Computed values

We ran r²SCAN on RuLuO4 [P2_1/c, #14] and found that its density is 7.99 g cm⁻³, its formation energy with respect to competing phases is 67 meV/atom and its E_coh is 5.87 eV per atom.

When CrMnO4 [P2/c, #13] is calculated with r2SCAN+U, the density is 5.10 g cm⁻³ and the density of states at the Fermi level is 0.095 per eV per atom.

We ran r²SCAN on Ni2Mn4Ba3P6 [I4/mmm, #139] and found that its density is 5.10 g cm⁻³, its formation energy with respect to competing phases is 6 meV/atom, its E_coh is 4.23 eV per atom and its density of states at the Fermi level is 0.25 per eV per atom.

When CdSeO4·H2O [P2_1/c, #14] is calculated with r²SCAN, the density is 4.35 g cm⁻³, the formation energy with respect to competing phases is -16 meV/atom and the E_coh is 3.52 eV per atom.

When Ag2MoO4 [Fd-3m] is calculated with r²SCAN, the density is 6.20 g cm⁻³, the formation energy with respect to competing phases is -24 meV/atom and the E_coh is 4.54 eV per atom. Experiment gives it a density of 6.18 g/cm³.

We ran r2SCAN+rVV10 on TaNiTe [P2_1/m, #11] and found that its density is 10.33 g cm⁻³, its E_coh is 5.52 eV per atom and its density of states at the Fermi level is 0.564 per eV per atom.

When KAuTe2 [P4/mbm] is calculated with r2SCAN+rVV10, the density is 6.24 g cm⁻³, the formation energy with respect to competing phases is -15 meV/atom and the E_coh is 3.02 eV per atom.

We ran r2SCAN+rVV10 on ordered CoI0.75Br2.25 [R-3, #148] and found that its density is 5.33 g cm⁻³, its formation energy with respect to competing phases is 77 meV/atom and its E_coh is 2.74 eV per atom.